Simulation summary

[HSE06 ΔSCF on HSE06+D3(BJ) geometries] a-Al2O3/ML-MoS2, Al atom (bonded to 3 O at 1.68 to 1.92 Å and 1 F at 1.77 Å; bonded to the added F; 2.5 Å into the amorphous Al2O3 from the interface) at an O dangling bond (backed by two Al) with F in place of the O (charge 0; 2.0 Å into the amorphous Al2O3 from the interface) in a stack (remark: atoms' shifts narrowly missed their lab check; one small model of the interface; the frozen core made Al's shifts 12% off in test molecules): Al 2p CLS vs. mean BE inside defect-free a-Al2O3 = 0.40 eV
[PBEsol ΔSCF on r²SCAN geometries] wurtzite aluminium nitride, complex formed by Be at the Al position and O at the N position, charge 0, atom: Al with 1 O at 1.84 Å and 3 N at 1.87 to 1.88 Å, 1.8 Å from the defect (remark: such values missed their lab check, which had only other elements): E_B(Al 2p) − E_B(Al 2p, perfect crystal) = 0.45 eV
[PBEsol ΔSCF on HSE06 geometries] amorphous Al2O3 film on amorphous InGaZnO4, Al atom (bonded to 4 O at 1.78 to 1.86 Å and 1 Cl at 2.49 Å; bonded to the added Cl; at the interface) at an O vacancy with added 2 Cl (charge +2; 1.2 Å into the amorphous InGaZnO4 from the interface) in a stack (remark: atoms' shifts narrowly missed their lab check; one small model of the interface; includes a wider rearrangement of the stack; the frozen core made Al's shifts 12% off in test molecules): Al 2p core-level shift relative to the same atom in the defect-free structure = 1.24 eV, initial-state component of the Al 2p CLS vs. the same atom in the defect-free cell = 1.26 eV, final-state component of the Al 2p CLS vs. the same atom in the defect-free cell = -0.02 eV
[r²SCAN ΔSCF on HSE06 geometries] 4H-SiC(0001) with an overlayer of Al2O3, Al atom (bonded to 2 O at 1.78 to 1.84 Å, 1 C at 2.00 Å and 1 Al at 2.49 Å; 2.0 Å from the defect's centre; 1.1 Å into the amorphous Al2O3 from the interface at the C face (000-1) of 4H-SiC) at an O vacancy (charge -2; 1.8 Å into the amorphous Al2O3 from the interface at the C face (000-1) of 4H-SiC) in a stack (remark: atoms' shifts narrowly missed their lab check; one small model of the interface; the frozen core made Al's shifts 12% off in test molecules): Al 2p core-level shift relative to the same atom in the defect-free structure = -2.49 eV
[HSE06 ΔSCF on r²SCAN geometries] zinc-blende AlAs in F-43m, Cu on Al's site, charge -2, atom: Al with 4 As at 2.41 to 2.48 Å, 4.0 Å from the defect (remark: such values missed their lab check, which had only other elements; one k-point can split like atoms by about 0.3 eV): E_B(Al 2p) − E_B(Al 2p, perfect crystal) = -0.74 eV
[HSE06 ΔSCF on r²SCAN geometries] α-aluminum(III) oxide, complex formed by La at the Al position and La at the Al position, charge 0, atom: Al with 6 O at 1.83 to 2.12 Å, 4.7 Å from the defect (remark: such values missed their lab check, which had only other elements): E_B(Al 2p) − E_B(Al 2p, perfect crystal) = 0.28 eV
[HSE06 ΔSCF] pseudomorphic Al0.25Ga0.75N on GaN(0001), Al atom (bonded to 3 N at 1.81 Å; 2.4 Å from the defect's centre; 6.0 Å into the Al0.25Ga0.75N from the interface at the N face (000-1) of GaN) at an N vacancy (charge +3; 6.1 Å into the Al0.25Ga0.75N from the interface at the Ga face (0001) of GaN) in a stack (remark: atoms' shifts narrowly missed their lab check; one small model of the interface; the alloy is an ordered stand-in; the frozen core made Al's shifts 12% off in test molecules): Al 2p BE shift (reference: mean line position inside defect-free Al0.25Ga0.75N) = 1.82 eV
[PBEsol ΔSCF on HSE06 geometries] amorphous Al2O3 film on amorphous In3GaZn2O8, Al atom (bonded to 4 O at 1.75 to 1.91 Å and 1 F at 1.87 Å; bonded to the added F; 2.2 Å into the amorphous Al2O3 from the interface) at an O vacancy with added F (charge +1; 1.8 Å into the amorphous Al2O3 from the interface) in a stack (remark: atoms' shifts narrowly missed their lab check; one small model of the interface; includes a wider rearrangement of the stack; the frozen core made Al's shifts 12% off in test molecules): Al 2p CLS vs. mean BE inside defect-free a-Al2O3 = 0.39 eV, initial-state (IS) core-level shift ΔE_IS of Al 2p, with the mean binding energy inside the defect-free amorphous Al2O3 taken as zero = 0.40 eV, Al 2p binding energy shift arising from final-state effects, relative to the average line inside the amorphous Al2O3 in the absence of the defect = -0.01 eV
[PBEsol ΔSCF on HSE06 geometries] Al2O3 on Al0.25Ga0.75N(0001), Al atom (bonded to 4 O at 1.75 to 1.78 Å; 2.2 Å from the defect's centre; 4.4 Å into the amorphous Al2O3 from the interface at the Ga face (0001) of Al0.25Ga0.75N) at interstitial H (charge +1; 4.9 Å into the amorphous Al2O3 from the interface at the N face (000-1) of Al0.25Ga0.75N) in a stack (remark: atoms' shifts narrowly missed their lab check; one small model of the interface; the glass has partly ordered; the frozen core made Al's shifts 12% off in test molecules; includes this model's interface dipole): Al 2p BE shift (reference: mean line position inside defect-free Al0.25Ga0.75N) = 1.69 eV, initial-state (IS) core-level shift ΔE_IS of Al 2p, with the mean binding energy inside the defect-free Al0.25Ga0.75N taken as zero = 0.94 eV, Al 2p final-state shift vs. the average peak position in the interior of the pristine Al0.25Ga0.75N = 0.75 eV